| Compound | Symmetry | System | Method | Result |
|---|---|---|---|---|
| PbTiSr<sub>2</sub>O<sub>6</sub> | Amm2 | pressure: 6 GPa | PBE | hole mass (harmonic mean over directions) 1.171 m_e |
| Na | Im-3m | - | rev-vdW-DF2 | density of states within about 0.2 eV of the Fermi level 0.443 states/eV per atom; mean Fermi velocity 11.20 10⁵ m/s |
| Ni<sub>7</sub>Sc<sub>2</sub>Eu<sub>2</sub>Ge<sub>2</sub> | Pbam | - | PBE+U | formation energy -0.35 eV/atom |
| GaIn<sub>2</sub>Se<sub>3</sub> | C2/m | -3% biaxial strain parallel to (001) | LDA | energy relative to the unstrained cell 9.185 meV/atom; mean in-plane stress, positive in tension -1.953 GPa |